Computed values

| Formula | Symmetry | Case | Theory | Remark | Result |
|---|---|---|---|---|---|
| W2O3(PO4)2 | Pnma | Mo substituting for W (Mo_{W}), 4c lattice site at (0.2, 0.25, 0.6) in reduced coordinates | r2SCAN with HSE06 band edges | Its formation energy is below zero at every Fermi level, so either the crystal takes up this defect in bulk, or a competing phase that would limit it isn't listed | unpaired electron number in the q = 0 state 0.00; unpaired electron number in the q = -1 state 1 |
| BiGaTeO6 | P312 | Eu substituting for Bi (Eu_{Bi}), in the growth limit that most favours this defect | r2SCAN with HSE06 band edges | further charges may be stable; Its formation energy is below zero at every Fermi level, so either the crystal takes up this defect in bulk, or a competing phase that would limit it isn't listed | defect formation enthalpy with the Fermi energy at midgap -0.13 eV |